Calculations on an O atom (bonded to 2 In and 1 Ga at 1.83 to 2.23 Å) in a-InGaZnO$_4$ cooled at a rate of 3 × 10¹² K/s (defect-free, melt-quenched sample 5) with r2SCAN with semicore states (remark: such values missed their lab check; a learned potential made the glass) yield a C_Q (e²qQ/h) of ¹⁷O of 5.31 MHz.